Within HSE06, LuAu5 (F-43m) is found to have an enthalpy of formation of -0.40 eV/atom. Pt2TaMg (P4/mmm) was studied in LDA, where its volume per atom equals 15.3 Å³/atom. Ga3In4N3As4 (R3m) was studied in PBEsol, where its calculated E_gap equals 0.00 eV. Sn3AgSr2 (Cm) was studied in vdW-DF-cx, where its electronic DOS in a window of about ±0.2 eV centered on the Fermi energy equals 0.512 states/eV per atom. Within HSE06, Pb5S2Se2Te (R3m) (-2% uniaxial strain along [0001]) is found to have a unit-cell parameter a of 4.382 Å, a lattice constant c of 52.28 Å, a density of 7.941 g cm⁻³, a mean distance to the closest neighbouring atom of 3.049 Å, a distance from tellurium to the closest atom in its first coordination shell of 3.206 Å and a longest Te bond length in the first coordination shell of 3.209 Å. Within Stillinger-Weber (force field), Cd4Zn2Se2Te3S (P1) is found to have a volume per atom of 28.3 Å³/atom. Within PBEsol, CsCl2 (I4/mmm) (remark: without LO-TO splitting) is found to have a highest optical phonon frequency at Γ of 346 cm-1. Within r2SCAN, RbLiCdS2 (P3m1) (on the lattice of CsLiCdS2) is found to have a mean distance to the closest neighbouring atom of 2.717 Å and an average distance from the Rb site to its 18 nearest neighbors of 3.919 Å.